Simulation summary

| formula | space group | theory | remark | formation energy [eV/atom] | observed |
|---|---|---|---|---|---|
| ordered InP0.875As0.125 | Cm | DFT-LDA | doubtful: it includes the strain energy of another functional's geometry | -0.22 | - |
| cubic Ti3Sb | - | DFT (r2SCAN) | doubtful: it includes the strain energy of another functional's geometry | -0.42 | - |
| ordered PbS0.5Se0.5 | C2/m | DFT (PBE) | - | -0.55 | - |
| cobalt aluminide | P-6m2 | DFT (PBEsol) | - | -0.33 | CoAl (CsCl type, Pm-3m): formation enthalpy = -26.4 kcal/mol |
| Fe2 Li3 O6 Sn1 | P-1 | PBE+U | - | -1.98 | - |
| Ag2 Br1 P1 Pb1 | Cmmm | DFT (PBE) | - | 0.06 | - |
| Hf1 O5 W1 | I4mm | DFT (r2SCAN) | doubtful: it includes the strain energy of another functional's geometry | -2.74 | - |
| Hf1 O8 Ti1 Zr2 | C222 | MACE-MPA-0 (machine-learned potential) | - | -3.47 | - |
| GaVSi2 | R3m | DFT-LDA | - | 0.16 | - |
| Hf1 Ni6 Ta1 | P-6m2 | DFT (PBEsol) | - | -0.46 | - |
| S10 Sb1 Ta3 | P4mm | DFT (PBE) | - | -0.32 | - |
| Pb6 Sn1 Te7 | R-3 | rSCAN | doubtful: it includes the strain energy of another functional's geometry | -0.46 | - |